DFT results

[r2SCAN] HfPtZn2 (F-43m): formation energy = -0.61 eV/atom
[r2SCAN+rVV10] Ge2Te3 (P-31m): formation energy = -0.03 eV/atom
[r2SCAN+rVV10] cubic indium monophosphide (No. 216): formation energy = -0.35 eV/atom; vs measured: formation enthalpy -88.7 kJ/mol (298 K)
[r2SCAN+rVV10] tetragonal SrNi2As2 (No. 139): formation energy = -0.74 eV/atom
[r2SCAN] cubic NaCa4B3N6 (No. 229): formation energy = -1.28 eV/atom
[r2SCAN+rVV10] monoclinic Sr3Si2As4 (No. 15): formation energy = -1.01 eV/atom
[r2SCAN+U] rhombohedral CaNi4O8 (No. 166): formation energy = -1.27 eV/atom
[r2SCAN] antiperovskite Ti3TlC: formation energy = -0.53 eV/atom
[r2SCAN+rVV10] cubic CoBe3 (No. 225): formation energy = -0.13 eV/atom
[r2SCAN+rVV10] chromatite (calcium chromate(VI)): formation energy = -2.56 eV/atom; vs measured: formation enthalpy -1379.1 kJ/mol (single crystal, 298 K)
[r2SCAN+rVV10] GaAlP2 (P-4m2): formation energy = -0.62 eV/atom
[r2SCAN] orthorhombic NaCaSi2 (No. 63): formation energy = -0.33 eV/atom
[r2SCAN+rVV10] orthorhombic Zn2GaO2N (No. 36): formation energy = -1.34 eV/atom
[r2SCAN+rVV10] monoclinic lithium azide (No. 12): formation energy = -0.21 eV/atom; vs measured: formation enthalpy 2.6 kcal/mol (298 K)
[r2SCAN] corundum-type chromium sesquioxide: formation energy = -2.44 eV/atom; vs measured: formation enthalpy -1139.7 kJ/mol, or -2.3624 eV/atom (298 K)
[r2SCAN] orthorhombic Nb7B6C3 (No. 65): formation energy = -0.77 eV/atom
[r2SCAN] orthorhombic Fe5Ni6Ge (No. 71): formation energy = -0.12 eV/atom
[r2SCAN] tetragonal NbMn2Ni9 (No. 123): formation energy = -0.21 eV/atom
[r2SCAN] hexagonal ordered TiSb0.5P0.5 (No. 194): formation energy = -1.01 eV/atom
[r2SCAN] rhombohedral ordered Ta0.5Nb0.5C (No. 166): formation energy = -0.67 eV/atom
[r2SCAN] monoclinic Zr2TaTe6 (No. 12): formation energy = -0.82 eV/atom
[PBEsol] δ-titanium(III) nitride: formation energy = -1.92 eV/atom; vs measured: formation enthalpy -338 kJ/mol (cubic, 298 K)
[r2SCAN] Cu2MoO5 (C2/m): formation energy = -1.40 eV/atom
[r2SCAN] cubic La8Co (No. 225): formation energy = 0.00 eV/atom